Computed values

1. an adatom of Cr on free-standing monolayer phosphorene: HSE06 (remark: the same atoms are lower as another defect; such sites, shapes and spins missed their lab check) Bader (QTAIM) charge of the Cr atom, q = 0 0.63 e, total spin magnetization for charge state -1 5 μB, nearest-neighbour Cr–P distance in charge state -1 2.44 Å, Cr atom height h relative to the outer atomic plane of the sheet at charge -1 1.53 Å, Bader (QTAIM) charge of the Cr atom, q = -1 0.62 e